Computed values

| compound | space group | method | mean Bader charge (La) [e] | mean Bader charge (Pd) [e] | mean Bader charge (Au) [e] |
|---|---|---|---|---|---|
| La2PdAu3 | Pmm2 | DFT-r2SCAN | 1.66 | -0.75 | -0.85 |